Calculated properties

Y2Ru3Ag (R-3m); DFT-PBEsol; density of electronic states g(E) within roughly 0.2 eV on either side of the Fermi level: 1.094 states/eV per atom
Ta4Nb5 (P-3m1); DFT (r2SCAN); density of electronic states g(E) within roughly 0.2 eV on either side of the Fermi level: 1.324 states/eV per atom
TiNb2C2 (P4/mbm); DFT-PBEsol; density of electronic states g(E) within roughly 0.2 eV on either side of the Fermi level: 0.305 states/eV per atom
TaNbVN3 (P3m1), +1% biaxial strain in the (0001) plane; DFT (r2SCAN); density of electronic states g(E) within roughly 0.2 eV on either side of the Fermi level: 0.092 states/eV per atom; elastic strain energy: 4.732 meV/atom; average in-plane normal stress (+ tensile, − compressive): 7.571 GPa
YPd5Al4 (P4/mmm), uniaxial strain ε = +0.75% along [100]; SCAN+rVV10 (remark: doubtful); density of electronic states g(E) within roughly 0.2 eV on either side of the Fermi level: 0.365 states/eV per atom
In3S4 (Cmmm); DFT-PBEsol; density of electronic states g(E) within roughly 0.2 eV on either side of the Fermi level: 0.135 states/eV per atom; G_Hill: 34.18 GPa; Young's modulus (Voigt–Reuss–Hill average): 85.80 GPa; Poisson's ratio from the Hill-averaged bulk and shear moduli: 0.255; longitudinal acoustic velocity (polycrystalline average): 4.547 km s⁻¹; aggregate shear-wave velocity VS: 2.607 km s⁻¹
CrMoAs2 (Pmc21); DFT-PBEsol; density of electronic states g(E) within roughly 0.2 eV on either side of the Fermi level: 0.837 states/eV per atom
Y2RuCo3 (R-3m); DFT-PBEsol; density of electronic states g(E) within roughly 0.2 eV on either side of the Fermi level: 1.179 states/eV per atom; spin polarisation near the Fermi level: -32.91 %; largest on-site spin moment: 0.714 Bohr magnetons; magnetocrystalline anisotropy energy (MAE, easy axis positive): 0.035 meV/atom; K_MCA (> 0 for an easy axis): 0.372 MJ/m³; atomic orbital magnetic moment (most magnetic element): 0.057 Bohr magnetons
HfFe2In (P4/mmm), on the lattice of TiFe2In; WC; density of electronic states g(E) within roughly 0.2 eV on either side of the Fermi level: 0.960 states/eV per atom; average electron speed at the Fermi level: 1.823 10⁵ m/s; spin polarisation near the Fermi level: -79.84 %; largest on-site spin moment: 0.595 Bohr magnetons
TaV2C2 (R-3m), +1.6% (11-20) biaxial strain; DFT-PBEsol; density of electronic states g(E) within roughly 0.2 eV on either side of the Fermi level: 0.561 states/eV per atom; elastic strain energy: 8.588 meV/atom; average in-plane normal stress (+ tensile, − compressive): 8.237 GPa
RuPt6Ag3 (P3m1); DFT (r2SCAN); density of electronic states g(E) within roughly 0.2 eV on either side of the Fermi level: 0.927 states/eV per atom
Zr8OsRu (P-1), uniaxial strain ε = -1.6% along [001]; HISS; density of electronic states g(E) within roughly 0.2 eV on either side of the Fermi level: 0.812 states/eV per atom